{"compound": "monoclinic Cd2Hg2S3Se", "space_group": "No. 5", "method": "HISS", "mean atomic volume [Å3/atom]": 26.0}
{"compound": "tetragonal tungsten silicide (W3Si4)", "space_group": "No. 139", "method": "DFT-PBEsol", "density of electronic states g(E) within roughly 0.2 eV on either side of the Fermi level [states/eV per atom]": 0.168, "Voigt–Reuss–Hill shear modulus [GPa]": 189.2, "polycrystalline Young's modulus (Hill) [GPa]": 451.5, "C11 [GPa]": 411.2, "C12 [GPa]": 163.8, "C13 [GPa]": 140.7}
{"compound": "C11b AlCr2", "system": "(110) plane strained biaxially by -1.6%", "method": "DFT-r2SCAN", "lowest optical phonon frequency at Γ (imaginary shown as negative) [cm^-1]": 237.7}
{"compound": "monoclinic GeHgLi2S2Se2", "space_group": "No. 5", "method": "DFT-r2SCAN", "length of lattice vector a [angstrom]": 12.60, "b lattice parameter [angstrom]": 5.694, "c-axis lattice parameter [angstrom]": 5.684, "density [g/cm^3]": 4.622, "⟨dNN⟩ [angstrom]": 2.353, "conventional-cell β [degrees]": 116.2}
{"compound": "monoclinic AgAl2CuS2Te2", "space_group": "No. 5", "method": "optPBE-vdW", "harmonic average of the effective mass of holes over crystal directions [m₀]": 0.769}
{"compound": "trigonal C5Si4Ta", "space_group": "No. 156", "method": "r2SCAN+SOC", "density of electronic states g(E) within roughly 0.2 eV on either side of the Fermi level [states/eV per atom]": 0.241}
{"compound": "rhombohedral N8Si3Zr3", "space_group": "No. 166", "method": "PET-OMat-S (machine-learned potential)", "Voigt–Reuss–Hill shear modulus [GPa]": 60.20, "polycrystalline Young's modulus (Hill) [GPa]": 164.8, "maximum phonon frequency at Γ (simulation cell) [cm^-1]": 856.1, "ΔE_mix vs. Fd-3m Si3N4 and Fd-3m Zr3N4 [meV atom⁻¹]": 303.3, "Poisson's ratio (Voigt–Reuss–Hill average)": 0.369, "longitudinal sound velocity vl (polycrystalline) [km/s]": 7.604}
{"compound": "Mg3BN3", "space_group": "P4/mmm", "system": "+1.6% biaxial strain in the (001) plane", "method": "MN12-SX", "computed smallest direct gap [eV]": 1.397}
{"compound": "rhombohedral Al5As2P2Sb", "space_group": "No. 160", "method": "r2SCAN+SOC", "ΔEf [eV atom⁻¹]": -0.56}
{"compound": "rhombohedral BrH6IS2", "space_group": "No. 160", "method": "r2SCAN-L", "remark": "doubtful: it includes the strain energy of another functional's geometry", "ΔE_mix vs. R3m H3SBr and R3m H3SI [meV atom⁻¹]": 2.341}
{"compound": "tetragonal intermetallic HfTaAu", "space_group": "No. 129", "method": "DFT-r2SCAN", "density of electronic states g(E) within roughly 0.2 eV on either side of the Fermi level [states/eV per atom]": 0.713, "direction-averaged ωp [eV]": 4.322, "ab-plane unscreened plasma frequency [eV]": 4.831, "Drude ħω_p (c-axis component) [eV]": 3.061, "(ρλ)_avg over directions [10⁻¹⁶ Ω m²]": 11.55, "in-plane ρ0 × λ (⊥ c) [10⁻¹⁶ Ω m²]": 9.145}
{"compound": "CsIn4Cl5", "space_group": "I4/m", "method": "WC", "electron effective mass m* [m₀]": 0.61}